When Ga5AsSb4 (R3m, rhombohedral) is calculated with PET-OMAD-S (machine-learned potential), the formation energy is -0.14 eV per atom.
We ran MACE-MPA-0 (machine-learned potential) on TiZrMo2Si2 (I4mm) and found that its formation energy is -0.60 eV per atom.